Simulation summary

ordered Ga₀.₄Al₀.₆Sb [I4̄m2], at a pressure of 6 GPa by HSE -> calculated band gap 1.42 eV